Calculated properties

RPBE on r2SCAN geometries gives glide on (110) with slip vector 1/2[1-11] in AlIr (space group No. 221) (3% compressive strain normal to the plane, including the work done against the constant normal stress) (remark: not checked against measurements) a generalized stacking fault energy (GSFE) at the end of the slip path, relaxed only normal to the fault plane of 1696 mJ/m².